Simulation summary

formula, symmetry, case, theory, result
Fe2BiLaO6, R3, "Ni_Fe (site 2 of 2), 1 of 6 replaced", r2SCAN, lattice constant a 5.570 Å; lattice constant c 13.50 Å; mean distance from the doped site to its 6 nearest neighbours 2.023 Å; change in volume per atom -1.035 %
CuNiCo (010), Imm2, slab thickness = 8.8 Å, PET-OMat-S (machine-learned potential), surface energy 2.2 J/m2